{"compound": "monoclinic FFe6O7", "space_group": "Cm, #8", "method": "r2SCAN+U", "calculated band-gap energy [eV]": 0.8}